Task: estimate the r2SCAN ΔSCF on r2SCAN+rVV10 geometries result for a C atom (bonded to 3 H and Si; one of 3 alike) of intact adsorbed SiMe3Cl on clean NiSi(010) (Pnma setting, b the shortest axis) (surface coverage 0.89 nm⁻²) (remark: not checked against measurements; the thin slab distorts; the surface is metastable, as it has a lower form; at best metastable, as a reacted form is lower).
Answer: initial-state part of the C 1s shift (relative to C bonded to 3 H and Si in gaseous SiMe3Cl, after adding the adsorbate-free surface's work function) 0.93 eV

Task: estimate the r2SCAN ΔSCF on r2SCAN+rVV10 geometries result for a C atom (bonded to 3 H and N; one of 4 alike) of intact adsorbed SiMe2(NMe2)2 on clean NiAl(110) (surface coverage 1.08 nm⁻²) (remark: not checked against measurements).
Answer: initial-state part of the C 1s shift (relative to C bonded to 3 H and N in gaseous SiMe2(NMe2)2, after adding the adsorbate-free surface's work function) 2.04 eV

Task: estimate the r2SCAN ΔSCF on r2SCAN+rVV10 geometries result for a C atom (bonded to 3 H and O; one of 4 alike) of intact adsorbed Ti(OMe)4 on bare Si(100), with buckled dimers (p(2×2)) (coverage 0.85 per nm²) (remark: not checked against measurements).
Answer: initial-state part of the C 1s shift (relative to C bonded to 3 H and O in gaseous Ti(OMe)4) 1.54 eV

Q: What does PBEsol ΔSCF on HSE06 geometries give for a C atom (bonded to 4 Si at 1.79 to 1.86 Å; 2.7 Å from the defect's centre; 1.6 Å into the 4H-SiC from the interface at the Si face (0001) of 4H-SiC) at interstitial H (charge 0; spin moment 1 μB; 0.6 Å into the amorphous SiO2 from the interface at the Si face (0001) of 4H-SiC) in a stack of SiO2 on 4H-SiC(0001) and (000-1) (remark: atoms' shifts narrowly missed their lab check; one small model of the interface)?
A: The C 1s ΔBE, initial-state part (with defect minus without, same atom) is 0.68 eV and the final-state contribution to the C 1s core-level shift relative to the same atom without the defect is -0.07 eV.

Task: estimate the r2SCAN ΔSCF on r2SCAN+rVV10 geometries result for a C atom (in C6H19N2Si, which has no bond to the surface; bonded to 3 H and N; C-N 1.49 Å; one of 3 alike) of reacted SiMe2(NMe2)2 (turned into C6H19N2Si (with H from the slab, with no bond to the surface)) on Ru(0001), with a full layer of H in fcc hollows (coverage 0.99 per nm²) (remark: not checked against measurements; other products may be lower).
Answer: initial-state part of the C 1s shift (relative to C bonded to 3 H and N in gaseous SiMe2(NMe2)2, after adding the adsorbate-free surface's work function) 2.93 eV

Task: estimate the r2SCAN ΔSCF on r2SCAN+rVV10 geometries result for a C atom (in CO2; bonded to 2 O, and to O of the surface) of reacted CO2 (turned into CHO3 (with OH from the slab, on Al)) on a-Al2O3 functionalized with OH at 7.2 groups/nm² (surface coverage 0.90 nm⁻²) (remark: not checked against measurements; one small patch, and a learned potential made the glass; the surface is metastable, as it has a lower form; other products may be lower).
Answer: initial-state contribution to the C 1s core-level shift relative to C bonded to 2 O in gas-phase CO2 -0.03 eV

Q: What does r2SCAN ΔSCF on r2SCAN+rVV10 geometries give for a C atom (in C7H18NSi, which has no bond to the surface; bonded to 3 H and Si; C-Si 1.85 Å; one of 2 alike) of reacted trimethyl(pyrrolidino)silane (turned into C7H18NSi (with H from the slab, with no bond to the surface)) on fully oxygen-covered TiN(111), with the O adatoms extending the N sublattice and a third of them carrying H (surface coverage 1.08 nm⁻²) (remark: not checked against measurements; an idealized termination; other products may be lower)?
A: The initial-state part of the C 1s shift (relative to C bonded to 3 H and Si in gaseous SiMe3(NC4H8), after adding the adsorbate-free surface's work function) is 1.34 eV.

Task: estimate the r2SCAN ΔSCF on r2SCAN+rVV10 geometries result for a C atom (in CO; bonded to O, and to N and Si of the surface) of reacted CO (turned into CH2NO (with NH2 from the slab, on Si)) on β-Si3N4(0001) surface with 6.0 NH2 and 6.0 NH groups per nm² (surface coverage 0.67 nm⁻²) (remark: not checked against measurements; other products may be lower).
Answer: initial-state term of ΔEB(C 1s) relative to C attached to O in CO gas -1.58 eV

Task: estimate the r2SCAN ΔSCF on r2SCAN+rVV10 geometries result for a C atom (bonded to 2 O and C) of intact adsorbed tBuCOOH on surface of dried amorphous SiO2, with exposed Si atoms under strain and 1.4 free OH per square nanometre (surface coverage 0.69 nm⁻²) (remark: not checked against measurements; one small patch, and a learned potential made the glass; the surface is metastable, as it has a lower form; at best metastable, as a reacted form is lower).
Answer: initial-state part of the C 1s shift (relative to C bonded to 2 O and C in gaseous tBuCOOH) 2.39 eV

Task: estimate the r2SCAN ΔSCF on r2SCAN+rVV10 geometries result for a C atom (in C5H9O2; bonded to 2 O and C) of reacted tBuCOOH (split into C5H9O2 (on Hf) and H (on O)) on hydroxylated monoclinic HfO2(-111), with 2.3 terminal OH and 2.3 bridging OH per nm² (coverage 0.76 per nm²) (remark: not checked against measurements; other products may be lower).
Answer: initial-state part of the C 1s shift (relative to C bonded to 2 O and C in gaseous tBuCOOH) 0.70 eV

Q: What does r2SCAN ΔSCF on r2SCAN+rVV10 geometries give for a C atom (bonded to 2 H and 2 C; one of 2 alike) of intact adsorbed tricarbonyl(1,3-cyclohexadiene)ruthenium on adsorbate-free Mo (110) facet (surface coverage 0.89 nm⁻²) (remark: not checked against measurements)?
A: The initial-state part of the C 1s shift (relative to C bonded to 2 H and 2 C in gaseous Ru(chd)(CO)3, after adding the adsorbate-free surface's work function) is 0.37 eV.

Q: What does r2SCAN ΔSCF on r2SCAN+rVV10 geometries give for a C atom (in C2H5Zn; bonded to 3 H and C) of reacted ZnEt2 (split into C2H5Zn (on Rh) and C2H5 (on Rh)) on adsorbate-free Rh (111) facet (surface coverage 1.01 nm⁻²) (remark: not checked against measurements; other products may be lower)?
A: The initial-state part of the C 1s shift (relative to C bonded to 3 H and C in gaseous ZnEt2, after adding the adsorbate-free surface's work function) is 0.71 eV.